crystal & case & method & remark & core-level Hf 4f7/2 binding energy (from the vacuum level of the adsorbate-free surface, calibrated to one measured line) [eV] \\
\hline
hydroxylated monoclinic HfO$_{2}$($\bar{1}$11) surface (2.3 terminal OH/nm², 2.3 bridging OH/nm²) & surface Hf atom (bonded to 6 O, and to O of the adsorbate; 2.0 Å below the adsorbate-free surface's top heavy atom; one of 2 alike) beside intact adsorbed Hf(OMe)4, coverage 0.76 per nm² & PBEsol ΔSCF on r2SCAN+rVV10 geometries & its lab check passed, but had no case like this; its calibration, in a metal, may not carry over; a bond of the surface opens; less sure for a transition metal in a compound & 21.00 \\